Computed values

formula, space group, case, theory, remark, result
Ag6 Ca1 Pb2, P4/mmm, -, HSE, "doubtful: the k-mesh, or the interpolation on it, may be too coarse", D(E) averaged from about 0.2 eV below to about 0.2 eV above E_F 0.309 states/eV per atom
Cu1 Ir2 Zr3, Cmmm, [001] axis strained uniaxially by -4.5%, GGA-PBEsol, -, D(E) averaged from about 0.2 eV below to about 0.2 eV above E_F 0.727 states/eV per atom; uniaxial stress (tension positive) -1.146 GPa
Ag1 Cu4 Ir3, Cm, +0.5% (001) biaxial strain, GAM, -, D(E) averaged from about 0.2 eV below to about 0.2 eV above E_F 1.092 states/eV per atom
La2NP, P4/nmm, -, optPBE-vdW, -, D(E) averaged from about 0.2 eV below to about 0.2 eV above E_F 0.116 states/eV per atom
O4 Sr2 Ta1, I4/mmm, [100] axis strained uniaxially by +1.5%, r²SCAN, -, D(E) averaged from about 0.2 eV below to about 0.2 eV above E_F 0.349 states/eV per atom; energy difference ΔE with respect to the unstrained lattice 2.543 meV/atom; uniaxial stress (tension positive) 3.829 GPa
Mo1 Rh6 Sn1, P4/mmm, -2% (001) biaxial strain, MGGAC, -, D(E) averaged from about 0.2 eV below to about 0.2 eV above E_F 0.569 states/eV per atom
Co5 Fe1, Cmmm, -, PBEsol+SOC, -, D(E) averaged from about 0.2 eV below to about 0.2 eV above E_F 1.007 states/eV per atom; largest on-site spin moment 2.622 μ_B; largest orbital moment magnitude on any atom 0.083 μ_B
Ag4 Ca3 In2, C2/m, [100] axis strained uniaxially by +2.4%, OFR2, -, D(E) averaged from about 0.2 eV below to about 0.2 eV above E_F 0.567 states/eV per atom
Hf2 S6 V1, R-3, "+3% biaxial strain parallel to (0001), zero out-of-plane strain", rev-vdW-DF2, -, "D(E) averaged from about 0.2 eV below to about 0.2 eV above E_F 0.557 states/eV per atom; spin polarisation of the electronic states near the Fermi level 95.81 %; largest on-site spin moment 1.105 μ_B; energy difference ΔE with respect to the unstrained lattice 16.69 meV/atom; average in-plane normal stress (+ tensile, − compressive) 4.301 GPa"
Co1 Cu2 Ga1 Sc4, R-3m, -2.4% (10-10) biaxial strain, r²SCAN, -, "D(E) averaged from about 0.2 eV below to about 0.2 eV above E_F 0.575 states/eV per atom; energy difference ΔE with respect to the unstrained lattice 10.59 meV/atom; average in-plane normal stress (+ tensile, − compressive) -4.245 GPa"
Hf3 Ru4 Zn1, R-3m, +3% (0001) biaxial strain, optB88-vdW, -, D(E) averaged from about 0.2 eV below to about 0.2 eV above E_F 0.433 states/eV per atom
Co1 P2 U1, P4/nmm, [001] axis strained uniaxially by +3%, r²SCAN, -, D(E) averaged from about 0.2 eV below to about 0.2 eV above E_F 0.631 states/eV per atom; spin polarisation of the electronic states near the Fermi level 61.98 %; largest on-site spin moment 2.128 μ_B
Fe1 Mn6 Pd1, Pmm2, -, optB88-vdW, -, D(E) averaged from about 0.2 eV below to about 0.2 eV above E_F 1.373 states/eV per atom; largest on-site spin moment 0.000 μ_B
Pt1 Re3, Pm-3m, same cell size and shape as Mn3Pt, WC, -, D(E) averaged from about 0.2 eV below to about 0.2 eV above E_F 0.726 states/eV per atom; avg. Fermi velocity v_F 5.988 10⁵ m/s
S1 Se5 Sn1 Ti2, P3m1, -, DFT-LDA, -, D(E) averaged from about 0.2 eV below to about 0.2 eV above E_F 0.227 states/eV per atom
Al1 Co2 Cu2 Ir1, Imm2, at p = 12 GPa, v2-sregTM, -, D(E) averaged from about 0.2 eV below to about 0.2 eV above E_F 0.755 states/eV per atom; spin polarisation of the electronic states near the Fermi level -32.12 %; largest on-site spin moment 1.412 μ_B
ScSbSTe2, Imm2, -, AM05, -, D(E) averaged from about 0.2 eV below to about 0.2 eV above E_F 0.462 states/eV per atom
ZrPd2Cu, I4/mmm, -1.5% biaxial strain in the (110) plane, MS1, -, D(E) averaged from about 0.2 eV below to about 0.2 eV above E_F 0.376 states/eV per atom; avg. Fermi velocity v_F 5.321 10⁵ m/s
Ag1 Co2 Ti2, P4/mbm, -, DFT-LDA, -, D(E) averaged from about 0.2 eV below to about 0.2 eV above E_F 0.658 states/eV per atom
Cd3 Ru2 Y1, P6/mmm, at p = 15 GPa, DFT-LDA, -, D(E) averaged from about 0.2 eV below to about 0.2 eV above E_F 0.887 states/eV per atom
Ti2AuAg, I4/mmm, -, SCAN, -, D(E) averaged from about 0.2 eV below to about 0.2 eV above E_F 1.250 states/eV per atom; avg. Fermi velocity v_F 3.850 10⁵ m/s
Ti7Pb, I4/mmm, -, TASK, -, D(E) averaged from about 0.2 eV below to about 0.2 eV above E_F 1.006 states/eV per atom
TaW5Mo, Fmm2, -4.5% biaxial strain in the (001) plane, optB88-vdW, -, D(E) averaged from about 0.2 eV below to about 0.2 eV above E_F 0.455 states/eV per atom
Cu5 Ni4, I4/mmm, -, r2SCAN+rVV10, -, D(E) averaged from about 0.2 eV below to about 0.2 eV above E_F 0.771 states/eV per atom; spin polarisation of the electronic states near the Fermi level -54.66 %; largest on-site spin moment 0.462 μ_B